Within r2SCAN+rVV10, Rb2Hg2ThI6 (space group C2/m) is found to have a mean Bader charge (Rb) of 0.84 e, a mean Bader charge (Hg) of -0.06 e, a mean Bader charge (Th) of 2.24 e and a mean Bader charge (I) of -0.64 e.
Within r²SCAN, Mg$_2$SnS$_4$ (space group Pnma) is found to have a mean Bader charge (Mg) of 1.71 e, a mean Bader charge (Sn) of 1.61 e and a mean Bader charge (S) of -1.25 e.
Hf$_2$MnCu (space group Fm$\bar{3}$m) was studied in r²SCAN, where its mean Bader charge (Hf) equals 1.23 e, its mean Bader charge (Mn) equals -1.33 e and its mean Bader charge (Cu) equals -1.12 e.
Within r2SCAN+rVV10, Sr$_2$PdAu$_3$Sb$_4$ (space group P$\bar{4}$m2) is found to have a mean Bader charge (Sr) of 1.46 e, a mean Bader charge (Pd) of -0.53 e, a mean Bader charge (Au) of -0.84 e and a mean Bader charge (Sb) of 0.03 e.
C$_{16}$H$_{16}$CuN$_2$O$_5$ (space group P$\bar{1}$) was studied in r2SCAN+rVV10, where its mean Bader charge (N) equals -1.32 e, its mean Bader charge (H) equals 0.15 e, its mean Bader charge (Cu) equals 1.20 e, its mean Bader charge (C) equals 0.33 e and its mean Bader charge (O) equals -1.24 e.
Ca$_5$Pt$_2$ (space group C2/c) was studied in r²SCAN, where its mean Bader charge (Ca) equals 1.20 e and its mean Bader charge (Pt) equals -2.99 e.
Within r2SCAN+rVV10, SbN$_2$Se$_2$ (space group C2/m) is found to have a mean Bader charge (Sb) of 1.12 e, a mean Bader charge (N) of -0.01 e and a mean Bader charge (Se) of -0.55 e.
Within r²SCAN, BaIrZn$_2$Al (space group P4/mmm) is found to have a mean Bader charge (Ba) of 1.23 e, a mean Bader charge (Ir) of -2.74 e, a mean Bader charge (Zn) of 0.05 e and a mean Bader charge (Al) of 1.41 e.
KTl$_3$Pu$_2$Se$_6$ (space group C2/m) was studied in r2SCAN+rVV10, where its mean Bader charge (K) equals 0.79 e, its mean Bader charge (Tl) equals 0.57 e, its mean Bader charge (Pu) equals 1.78 e and its mean Bader charge (Se) equals -1.01 e.
Within r²SCAN, SrSbO$_2$Br (space group Cmcm) is found to have a mean Bader charge (Sr) of 1.63 e, a mean Bader charge (Sb) of 1.87 e, a mean Bader charge (O) of -1.35 e and a mean Bader charge (Br) of -0.80 e.
Within r2SCAN+rVV10, Ca$_3$AlP$_3$ (space group P$\bar{1}$) is found to have a mean Bader charge (Ca) of 1.44 e, a mean Bader charge (Al) of 2.14 e and a mean Bader charge (P) of -2.15 e.
CaPd$_3$In$_5$ (space group Cmcm) was studied in r²SCAN, where its mean Bader charge (Ca) equals 1.50 e, its mean Bader charge (Pd) equals -0.97 e and its mean Bader charge (In) equals 0.28 e.